{"formula": "a-SiO2 after densification", "case": "one triplet O2 molecule", "xc": "transition-state theory on r2SCAN+rVV10", "remark": "not checked against measurements; the glass is a bond-switching model; the search can miss sites where the gas takes an electron or reacts; uncertain by an order of magnitude or more; a real film may be far more permeable; in some cells a lower path may be missing", "log10 permeability in mol/(m s Pa) at 25 °C (dilute-gas limit, median of 5 cells)": -42.0, "log10 permeability in mol/(m s Pa) at 200 °C (dilute-gas limit, median of 5 cells)": -32.3, "log10 permeability in mol/(m s Pa) at 400 °C (dilute-gas limit, median of 5 cells)": -27.3, "log10 permeability in mol/(m s Pa) at 900 °C (dilute-gas limit, median of 5 cells)": -22.2}
{"formula": "low-k organosilicate glass (SiCOH) with a 2:3 CH3:Si ratio (Si27C18O45H54 supercell)", "case": "one Ar atom, at the migration bottleneck of one glass model, centred 1.14 Å from the nearest atom before gas insertion, tightest contact 2.66 Å from guest Ar to host H", "xc": "transition-state theory on r2SCAN+rVV10", "remark": "not checked against measurements; the glass is a bond-switching model; uncertain by an order of magnitude or more; a real film may be far more permeable", "decadic logarithm of the gas permeability coefficient in mol·m⁻¹·s⁻¹·Pa⁻¹ for that cell at infinite dilution and 25 °C": -24.7, "decadic logarithm of the gas permeability coefficient in mol·m⁻¹·s⁻¹·Pa⁻¹ for that cell at infinite dilution and 200 °C": -20.7, "decadic logarithm of the gas permeability coefficient in mol·m⁻¹·s⁻¹·Pa⁻¹ for that cell at infinite dilution and 400 °C": -18.6}